Simulation summary

G0W0@ωB97X-D3(BJ)//ωB97X-D3(BJ) predicts that gaseous ScCl3(py) (name: trichloro(pyridine)scandium) (remark: not checked against measurements) has a binding energy of occupied level 1 counted down from the HOMO, degenerate levels counted once of 10.9 eV, a binding energy of occupied level 2 counted down from the HOMO, degenerate levels counted once of 11.1 eV, a binding energy of occupied level 3 counted down from the HOMO, degenerate levels counted once of 11.3 eV, a binding energy of occupied level 4 counted down from the HOMO, degenerate levels counted once of 11.5 eV, a binding energy of occupied level 5 counted down from the HOMO, degenerate levels counted once of 11.9 eV and a binding energy of occupied level 6 counted down from the HOMO, degenerate levels counted once of 12.0 eV.
G0W0@ωB97X-D3(BJ)//ωB97X-D3(BJ) predicts that gaseous HfBr2 (name: hafnium dibromide) (remark: not checked against measurements; spin-contaminated) has a binding energy of occupied level 1 counted down from the HOMO, degenerate levels counted once of 7.8 eV, a binding energy of occupied level 2 counted down from the HOMO, degenerate levels counted once of 11.2 eV, a binding energy of occupied level 3 counted down from the HOMO, degenerate levels counted once of 11.4 eV, a binding energy of occupied level 4 counted down from the HOMO, degenerate levels counted once of 11.5 eV, a binding energy of occupied level 5 counted down from the HOMO, degenerate levels counted once of 13.2 eV and a binding energy of occupied level 6 counted down from the HOMO, degenerate levels counted once of 23.5 eV.
G0W0@ωB97X-D3(BJ)//ωB97X-D3(BJ) predicts that gaseous RhCp(CO) (name: carbonyl(cyclopentadienyl)rhodium) (remark: not checked against measurements; a ground state's spin is unsure) has a binding energy of occupied level 1 counted down from the HOMO, degenerate levels counted once of 6.9 eV, a binding energy of occupied level 2 counted down from the HOMO, degenerate levels counted once of 7.9 eV, a binding energy of occupied level 3 counted down from the HOMO, degenerate levels counted once of 8.6 eV, a binding energy of occupied level 4 counted down from the HOMO, degenerate levels counted once of 9.4 eV, a binding energy of occupied level 5 counted down from the HOMO, degenerate levels counted once of 10.1 eV and a binding energy of occupied level 6 counted down from the HOMO, degenerate levels counted once of 13.4 eV.
G0W0@ωB97X-D3(BJ)//ωB97X-D3(BJ) predicts that gaseous FeO(OH)2 (name: dihydroxooxoiron) (remark: not checked against measurements) has a binding energy of occupied level 1 counted down from the HOMO, degenerate levels counted once of 10.7 eV, a binding energy of occupied level 2 counted down from the HOMO, degenerate levels counted once of 11.3 eV, a binding energy of occupied level 3 counted down from the HOMO, degenerate levels counted once of 11.6 eV, a binding energy of occupied level 4 counted down from the HOMO, degenerate levels counted once of 11.8 eV, a binding energy of occupied level 5 counted down from the HOMO, degenerate levels counted once of 12.3 eV and a binding energy of occupied level 6 counted down from the HOMO, degenerate levels counted once of 12.3 eV.
G0W0@ωB97X-D3(BJ)//ωB97X-D3(BJ) predicts that gaseous Co(SiCl3)(CO)3 (name: tricarbonyl(trichlorosilyl)cobalt) (remark: not checked against measurements) has a binding energy of occupied level 1 counted down from the HOMO, degenerate levels counted once of 8.4 eV, a binding energy of occupied level 2 counted down from the HOMO, degenerate levels counted once of 9.3 eV, a binding energy of occupied level 3 counted down from the HOMO, degenerate levels counted once of 9.8 eV, a binding energy of occupied level 4 counted down from the HOMO, degenerate levels counted once of 10.1 eV, a binding energy of occupied level 5 counted down from the HOMO, degenerate levels counted once of 11.9 eV and a binding energy of occupied level 6 counted down from the HOMO, degenerate levels counted once of 12.1 eV.